DFT results

| crystal | symmetry | system | theory | remark | result |
|---|---|---|---|---|---|
| Se | P3₁21 | under biaxial strain of -2.25% in the (0001) plane, other dimensions fixed | PBE+D3(BJ) | - | strain energy 3.903 meV per atom; average in-plane stress (tensile positive) -1.232 GPa |
| CdHgMg₂Se₄ | Pmm2 | +3% shear deformation between [010] and [100] | RPBE | - | strain energy 0.773 meV per atom; shearing stress (τ) 0.280 GPa |
| GaAlP₂ | R3m | biaxially strained by -2.4% in the (0001) plane | CHGNet 0.3.0 (machine-learned potential) | - | strain energy 6.282 meV per atom; average in-plane stress (tensile positive) -2.105 GPa |
| CsRbSn₂Br₆ | P4/mmm | biaxially strained by +3% in the (100) plane | r2SCAN | doubtful | strain energy 10.69 meV per atom |
| Na2CO3 | C2/m | -0.75% biaxial strain in the (001) plane | PET-OMat-S+D3(BJ) (machine-learned potential) | - | strain energy 0.509 meV per atom; average in-plane stress (tensile positive) -0.941 GPa |
| Y2ZnO4 | R3m | -3% biaxial strain in the (11-20) plane | PBE | - | strain energy 11.88 meV per atom; average in-plane stress (tensile positive) -3.983 GPa |
| Ge₄SSeTe₂ | Pm | biaxially strained by -2.4% in the (001) plane | optB88-vdW | - | strain energy 8.721 meV per atom; average in-plane stress (tensile positive) -2.102 GPa |
| MnO | R3̄m | uniaxial strain ∥ [112̄0]: -2% | rigid-ion Morse (force field) | doubtful | strain energy 2.720 meV per atom; uniaxial stress (+ tensile, − compressive) -4.021 GPa |
| SiGe | R3̄m | biaxially strained by +2% in the (101̄0) plane | LDA | - | strain energy 9.463 meV per atom; average in-plane stress (tensile positive) 3.527 GPa |
| HfZrTiSiO8 | P2 | +2% biaxial strain in the (100) plane, other dimensions held | MACE-MPA-0+D3(BJ) (machine-learned potential) | - | strain energy 12.14 meV per atom; average in-plane stress (tensile positive) 7.742 GPa |
| Ti₃Hf₂C₂N₃ | Cm | under biaxial strain of -4.5% in the (010) plane, other dimensions fixed | SevenNet-0 (machine-learned potential) | - | strain energy 89.58 meV per atom; average in-plane stress (tensile positive) -32.78 GPa |
| CuCrS2 | R3m | +2% biaxial strain in the (0001) plane | MACE-MPA-0 (machine-learned potential) | - | strain energy 6.677 meV per atom; average in-plane stress (tensile positive) 3.171 GPa |